Simulation summary

Calculations on an isolated sheet of S8 Sn2 Ti1 Zr1 (both in-plane lattice constants changed by +4%) with GGA-PBE yield an ionisation energy of 6.6 eV.

With SCAN, we obtain for Co2 Ni1 Ru1 Si8 in P4/mmm, #123 an electronic density of states near the Fermi level (within about 0.4 eV) of 0.327 states/eV per atom.

Calculations on YTaCu2Si4 in P4mm with GGA-PBEsol yield a lattice constant a of 3.637 Å, a lattice parameter c of 9.373 Å, a D_calc of 6.819 g/cm^3, a mean nearest-neighbor separation of 2.516 Å, a shortest Cu–X distance (X in the first shell) of 2.346 Å and a maximum distance from Cu to its first-shell neighbors of 2.572 Å.

Calculations on Al2 N1 P1 in R3m, #160 with DFT-LDA (remark: without LO-TO splitting) yield an ω_max(Γ) of 651 cm-1.